With DD-PBE0 + transition-state theory with r²SCAN prefactors, we obtain for interstitial H in amorphous InGaZnO4 (cooled at 270 K/ps) (168-atom sample no. 1) (remark: a learned potential made the glass; the activation energy is too high, to judge by measurements) a log10 of the defect's diffusivity in cm²/s (charge +1, at 100 °C) of -19.3, a log10 of the defect's diffusivity in cm²/s (charge +1, at 200 °C) of -15.4, a log10 of the defect's diffusivity in cm²/s (charge +1, at 300 °C) of -12.9 and a log10 of the defect's diffusivity in cm²/s (charge +1, at 400 °C) of -11.1.
Calculations on Mo_6 on clean β-Si3N4(0001) (adsorption only, no surface reaction) with HSE06+D3(BJ)//r²SCAN+rVV10 (remark: the same calculation in r2SCAN+rVV10 missed its lab check; an atom lies within the surface; the program warned about an electronic state; the surface is metastable, as it has a lower form; the flat form isn't level) yield an energy of the heaped or upright form less the flat-lying form of 0.79 eV.
With r²SCAN, we obtain for a Zn atom (neighbours O at 1.90, 1.94 and 2.00 Å; H at 1.69 Å; nearest metal Zn at 2.88 Å; 1.69 Å from the defect) at an O vacancy holding one H (charge +1; as H on metal; the missing O was bonded to 3 In and 1 Zn; nearest metals Zn at 1.9 Å, In at 2.2 Å, In at 2.6 Å, In at 2.7 Å and Zn at 2.7 Å) in amorphous In-Zn oxide (In:Zn = 1:1) (remark: such values missed their lab check; a learned potential made the glass) a quadrupole coupling C_Q of ⁶⁷Zn of 16.1 MHz and a field-gradient asymmetry η of 0.21.
With HSE06 on r²SCAN geometries, we obtain for a Zn atom (neighbours O at 1.86, 1.91 and 1.91 Å; nearest metal Zn at 2.80 Å; 2.41 Å from the defect) at an O vacancy (charge +2; the missing O was bonded to 4 Zn; nearest metals Zn at 1.9 Å, Zn at 2.4 Å, Zn at 2.7 Å, Zn at 2.8 Å and Ga at 3.1 Å) in amorphous Ga-Zn oxide (Ga:Zn = 1:5) (remark: such values missed their lab check; a learned potential made the glass; includes a lasting rearrangement of the glass) a quadrupole coupling C_Q of ⁶⁷Zn of 55.3 MHz and a field-gradient asymmetry η of 0.14.
With HISS, we obtain for a near-interfacial (V_O + 2 F) defect in the a-Al2O3/bixbyite In2O3(001) heterostructure (4.7 Å past interface 1 into the bixbyite In2O3) (remark: one site in one model; shallow levels aren't counted) a stable charge across the gap of bixbyite In2O3 of 0.00 e.
Calculations on the band of the C-C stretch of CH bonded to two C (mixed with the skeletal bend at CH bonded to two C; bend of CH bonded to two C; the 4th highest in wavenumber of 4 such; one mode per cell) at the reacting site after the step O-H* + SiPh(OMe)3 → O-SiPh(OMe)2* + MeOH on amorphous SiO2 with 4.1 OH per nm² (1.5 nm² cell) with GGA-PBEsol (remark: one small patch, and a learned potential made the glass; the product may have lower forms) yield a mean length of the stretching bonds of 1.395 Å.
Calculations on substitutional N on the O site in amorphous In-Ga-O (In:Ga = 1:2) (at an O site with original bond lengths of 1.90, 1.90 and 1.97 Å (Ga–O) and 2.54 Å (In–O)) with r²SCAN (remark: a learned potential made the glass; not checked against measurements, and a related check on crystals missed; one site in one model) yield a transition level above valence band (+1/-1) of 0.68 eV.
With r²SCAN+rVV10, we obtain for H2O adsorbed on AlN(10-10), with one F on each top Al and one H on each top N (molecular adsorption, coverage 1.08 nm⁻²) (remark: not checked against measurements) an adsorption energy (negative if bound) of -0.69 eV.
With DLPNO-CCSD(T)/CBS//B3LYP-D4 plus ωB97M-V/SMD solvation, we obtain for the solution-phase reaction H2O2 + Si(OH)4 → H2O + Si(OH)3(OOH) (solvent: water) (1 M undissociated species in pure water, implicit solvent only) (remark: checked against only a few measurements) a Gibbs energy of reaction at 25 °C of 22.7 kJ/mol.
With RPBE//rev-vdW-DF2, we obtain for the reaction CH2C* → CHC* + H* on Al/Ni-terminated NiAl(110) an activation barrier from the adsorbed reactant of 1.11 eV.
With HSE06 (relaxed in HSE06), we obtain for substitutional N at the O site in a-InGaZnO with In:Ga:Zn = 2:1:2 (on O site, pre-defect bond distances to Zn/In/In = 1.98/2.08/2.09 Å) (remark: a learned potential made the glass; not checked against measurements, and a related check on crystals missed; one site in one model) a transition level below conduction band (+1/0) of 0.92 eV, a transition level below conduction band (0/-1) of 0.56 eV, a transition level above valence band (+1/-1) of 1.52 eV, a transition level above valence band (+1/0) of 1.35 eV and a transition level above valence band (0/-1) of 1.70 eV.
With rev-vdW-DF2, we obtain for RuSi(110) (CsCl prototype, Ru/Si termination) with Zn on one Si site 4.2 Å deep a height of Zn above the clean surface's top atoms of -4.23 Å, a displacement of Zn from the lattice site of 0.02 Å, a distance from Zn to the nearest Ru of 2.57 Å, a distance from Zn to the nearest Si of 2.88 Å, a Bader charge of Zn of 0.42 e and a largest displacement of a host atom of 0.07 Å.
With B2GP-PLYP-D3(BJ)//ωB97X-D3(BJ), we obtain for the gas-phase dissociative electron attachment e⁻ + InMe2(tBu) → InMe(tBu) + CH3⁻ (remark: not checked against measurements) a thermochemical threshold energy at 0 K of 2.60 eV.
Calculations on Mg_In in hexagonal indium nitride (in the q = -1 charge state) with GGA-PBEsol (remark: the host's gap nearly or wholly closes in this functional) yield an on-site force constant of Mg (softest direction) of 9.4 eV/Å², an on-site force constant of Mg (intermediate direction) of 9.9 eV/Å² and an on-site force constant of Mg (stiffest direction) of 9.9 eV/Å².
With r²SCAN+rVV10, we obtain for a lone tungsten adatom on a pseudomorphic Ru monolayer film on Rh(111) (remark: this method missed its lab check on metal adatoms; the slab's magnetism may be an artefact; the added element's arrangement is assumed) an adsorption energy from the free atom (negative if bound) of -7.254 eV.
With r²SCAN on r²SCAN+rVV10 geometries, we obtain for a surface Ni atom (bonded to H and 4 Si, and to Si of the adsorbate; 0.3 Å above the adsorbate-free surface's top heavy atom) beside intact adsorbed SiH(NMe2)3 on bare NiSi(010), in the setting Pnma, whose b is the shortest axis (coverage 0.89 per nm²) (remark: the thin slab distorts; the surface is metastable, as it has a lower form; at best metastable, as a reacted form is lower) a Bader charge of Ni (ground state) of -0.52 e and a Bader charge of Ni (with the core hole, counting its charge) of -0.14 e.
With GGA-PBEsol, we obtain for the Σ3 (11-1)/(-1-15)[1-10] asymmetric tilt grain boundary in L12 Al3Sc (remark: not checked against measurements) a work of separation of 2.19 J/m².
With rev-vdW-DF2//r²SCAN+rVV10, we obtain for bis(cyclopentadienyl)dihydridomolybdenum adsorbed on a full inhibitor layer of acetic acid (bound by AcOH → C2H3O* + O* + ½ H2; 3.9 per nm²), less one molecule per cell, on bare Mo(110) (1.54 nm² cell) (remark: not checked against measurements) a molecular adsorption energy (negative if bound) of -0.99 eV.
With optB88-vdW//rev-vdW-DF2, we obtain for cyclo[C(C(CH3)2)CHCHC(CH2)CHCH] adsorbed on Ru(0001) (remark: the same calculation in rev-vdW-DF2 missed its lab check) an adsorption energy (negative if bound) of -4.12 eV and a formation energy (against CH4(g) and H2(g)) of 6.51 eV.
Calculations on tetraisopropoxohafnium adsorbed on native oxide of tungsten, modeled as amorphous WO3 with 4.1 OH per nm² (cell footprint 1.46 nm²) with HSE06-D3(BJ)//r²SCAN+rVV10 (remark: not checked against measurements; one patch of a glass that a learned potential made) yield a molecular adsorption energy (negative if bound) of -1.94 eV.
Calculations on heavily germanium-doped GaN (P63mc, 2.78% of the nitrogen replaced, 1.2×10²¹ dopant atoms/cm³) (neutral dopants arranged periodically, fixed undoped r2SCAN cell, without spin-orbit interaction) with LAK on r²SCAN geometries (remark: not checked against measurements; the valence band edge is ill-defined) yield a theoretical mean energy of the third-lowest minority-spin impurity band in the gap (above the valence band edge) of 1.43 eV, a theoretical bottom of the third-lowest minority-spin impurity band in the gap (above the valence band edge) of 1.31 eV, a theoretical top of the third-lowest minority-spin impurity band in the gap (above the valence band edge) of 1.61 eV, a filling of the third-lowest minority-spin impurity band in the gap of 13 %, a share on Ge of the third-lowest minority-spin impurity band in the gap of 31 % and a share on Ge's neighbors of the third-lowest minority-spin impurity band in the gap of 26 %.
With HSE, we obtain for silicon ad-atom on a free-standing single sheet of hexagonal BN a most stable charge with Fermi level in mid gap of 0.00 e, a highest stable charge of 1 e and a lowest stable charge of -1 e.
Calculations on tBuOH adsorbed on bare cubic TaN(100), distorted (coverage 0.65 per nm², intact) with rev-vdW-DF2 (remark: the thin slab distorts; the surface is metastable, as it has a lower form) yield a shortest bond from adsorbate O to surface Ta of 2.23 Å.
Calculations on the (100) 180° DW in polar Pca21-phase HfO2 (with the tetragonal pattern reversed and the polar layers in register) with r²SCAN+rVV10 (remark: not checked against measurements) yield a wall energy of 283.3 mJ/m², a barrier for the whole wall to move one step (with oxygen staying in its cation tetrahedron) of 1023.6 mJ/m², a field that removes the barrier for the whole wall to move at 0 K (with oxygen staying in its cation tetrahedron) of 87 MV/cm, a change in polarization across the wall (with oxygen staying in its cation tetrahedron) of 108.0 μC/cm² and an expansion across the wall of -4 pm.